Calculated properties

Q: What does r2SCAN give for cubic Laves phase LuCo2 (Fd-3m)?
A: The mean Bader charge (Lu) is 1.40 e and the mean Bader charge (Co) is -0.70 e.

Q: What does r2SCAN give for Al4CoPr (Pmma)?
A: The mean Bader charge (Pr) is 1.24 e, the mean Bader charge (Co) is -4.24 e and the mean Bader charge (Al) is 0.75 e.

Task: estimate the r2SCAN result for Hf2MgPd2 (P4/mbm).
Answer: mean Bader charge (Mg) 1.44 e, mean Bader charge (Hf) 1.43 e and mean Bader charge (Pd) -2.15 e

Task: estimate the r2SCAN result for Au4Mg2YZr (P4/mmm).
Answer: mean Bader charge (Y) 1.77 e, mean Bader charge (Mg) 1.58 e, mean Bader charge (Zr) 1.75 e and mean Bader charge (Au) -1.67 e

Task: estimate the r2SCAN+rVV10 result for S18Sb11 (P1).
Answer: mean Bader charge (Sb) 1.30 e and mean Bader charge (S) -0.80 e

Task: estimate the r2SCAN result for MgAgAu4Al2 (R-3m).
Answer: mean Bader charge (Mg) 1.64 e, mean Bader charge (Ag) 0.15 e, mean Bader charge (Au) -1.28 e and mean Bader charge (Al) 1.66 e

Q: What does r2SCAN give for Lu3Rh9Si2Sn3 (P-62m)?
A: The mean Bader charge (Lu) is 1.71 e, the mean Bader charge (Rh) is -0.91 e, the mean Bader charge (Sn) is 0.53 e and the mean Bader charge (Si) is 0.71 e.

Q: What does r2SCAN give for Rh5SiSn (P4/mmm)?
A: The mean Bader charge (Rh) is -0.37 e, the mean Bader charge (Sn) is 0.90 e and the mean Bader charge (Si) is 0.95 e.

Q: What does r2SCAN+rVV10 give for Cs2Hg3Se4 (Ibam)?
A: The mean Bader charge (Cs) is 0.80 e, the mean Bader charge (Hg) is 0.37 e and the mean Bader charge (Se) is -0.68 e.

Task: estimate the r2SCAN+rVV10 result for C5H3NO5 (C2/c).
Answer: mean Bader charge (C) 0.65 e, mean Bader charge (H) 0.33 e, mean Bader charge (O) -0.91 e and mean Bader charge (N) 0.30 e

Task: estimate the r2SCAN result for Au3La2 (R-3m).
Answer: mean Bader charge (La) 1.59 e and mean Bader charge (Au) -1.06 e

Q: What does r2SCAN give for HgO6Pd2Pt (Cmmm)?
A: The mean Bader charge (Hg) is 1.11 e, the mean Bader charge (Pd) is 1.47 e, the mean Bader charge (Pt) is 1.11 e and the mean Bader charge (O) is -0.86 e.

Q: What does r2SCAN give for Ga4O3(BO3)2 (C2/m)?
A: The mean Bader charge (Ga) is 2.02 e, the mean Bader charge (B) is 2.42 e and the mean Bader charge (O) is -1.44 e.

Task: estimate the r2SCAN result for Sr2Ga3Al4Si (P-4m2).
Answer: mean Bader charge (Sr) 1.36 e, mean Bader charge (Ga) -1.75 e, mean Bader charge (Al) 1.07 e and mean Bader charge (Si) -1.72 e

Q: What does r2SCAN give for Co5ZnAl2B2 (P4/mbm)?
A: The mean Bader charge (Co) is -0.60 e, the mean Bader charge (Zn) is 0.06 e, the mean Bader charge (Al) is 2.06 e and the mean Bader charge (B) is -0.59 e.

Task: estimate the r2SCAN result for MgO4Sc2 (Fd-3m).
Answer: mean Bader charge (Mg) 1.76 e, mean Bader charge (Sc) 2.07 e and mean Bader charge (O) -1.47 e

Task: estimate the r2SCAN+rVV10 result for C8H10KNO6S (P-1).
Answer: mean Bader charge (K) 0.90 e, mean Bader charge (C) 0.28 e, mean Bader charge (O) -1.33 e, mean Bader charge (N) -1.36 e, mean Bader charge (H) 0.23 e and mean Bader charge (S) 3.96 e

Q: What does r2SCAN+U give for Ca3CoNb2O9 (P2_1/c)?
A: The mean Bader charge (Ca) is 1.61 e, the mean Bader charge (Co) is 1.44 e, the mean Bader charge (Nb) is 2.82 e and the mean Bader charge (O) is -1.32 e.

Task: estimate the r2SCAN result for WRu2Pt (P4/mmm).
Answer: mean Bader charge (W) 1.10 e, mean Bader charge (Ru) -0.12 e and mean Bader charge (Pt) -0.86 e

Q: What does r2SCAN+rVV10 give for BrRb4Sb (C2/c)?
A: The mean Bader charge (Rb) is 0.72 e, the mean Bader charge (Sb) is -2.00 e and the mean Bader charge (Br) is -0.89 e.

Task: estimate the r2SCAN result for Hf2CoSi2 (C2/m).
Answer: mean Bader charge (Hf) 1.47 e, mean Bader charge (Co) -0.82 e and mean Bader charge (Si) -1.06 e

Q: What does r2SCAN+rVV10 give for C16H6CuN8 (P-1)?
A: The mean Bader charge (Cu) is 0.98 e, the mean Bader charge (C) is 0.55 e, the mean Bader charge (N) is -1.31 e and the mean Bader charge (H) is 0.12 e.

Task: estimate the r2SCAN+rVV10 result for Br2Cs8O3 (C2/m).
Answer: mean Bader charge (Cs) 0.76 e, mean Bader charge (O) -1.45 e and mean Bader charge (Br) -0.85 e

Q: What does r2SCAN give for As4BeCdSi2 (I-4)?
A: The mean Bader charge (Be) is 1.57 e, the mean Bader charge (Cd) is 0.52 e, the mean Bader charge (Si) is 1.30 e and the mean Bader charge (As) is -1.17 e.

Q: What does r2SCAN+rVV10 give for BeCl5KSn (C2/c)?
A: The mean Bader charge (K) is 0.88 e, the mean Bader charge (Be) is 1.73 e, the mean Bader charge (Sn) is 1.37 e and the mean Bader charge (Cl) is -0.79 e.

Q: What does r2SCAN give for Co3Ga2Y (P6/mmm)?
A: The mean Bader charge (Y) is 1.67 e, the mean Bader charge (Co) is -0.45 e and the mean Bader charge (Ga) is -0.16 e.

Q: What does r2SCAN give for Ca4PdZn3 (Pmm2)?
A: The mean Bader charge (Ca) is 1.31 e, the mean Bader charge (Pd) is -1.69 e and the mean Bader charge (Zn) is -1.19 e.

Q: What does r2SCAN+U give for MnSb2O6 (P321)?
A: The mean Bader charge (Mn) is 1.61 e, the mean Bader charge (Sb) is 3.07 e and the mean Bader charge (O) is -1.29 e.

Q: What does r2SCAN give for Ag3Cu2Zn7 (P2/m)?
A: The mean Bader charge (Cu) is -0.10 e, the mean Bader charge (Ag) is -0.24 e and the mean Bader charge (Zn) is 0.13 e.

Task: estimate the r2SCAN+rVV10 result for AgBiP2Se6 (R-3).
Answer: mean Bader charge (Ag) 0.36 e, mean Bader charge (Bi) 1.15 e, mean Bader charge (P) 0.42 e and mean Bader charge (Se) -0.39 e

Q: What does r2SCAN+U give for CrMn2O24P6Ti3 (R3)?
A: The mean Bader charge (Mn) is 1.63 e, the mean Bader charge (Cr) is 2.02 e, the mean Bader charge (Ti) is 2.38 e, the mean Bader charge (P) is 3.91 e and the mean Bader charge (O) is -1.49 e.

Task: estimate the r2SCAN result for Cu6Sb5Sr2 (I4/mmm).
Answer: mean Bader charge (Sr) 1.42 e, mean Bader charge (Cu) -0.01 e and mean Bader charge (Sb) -0.56 e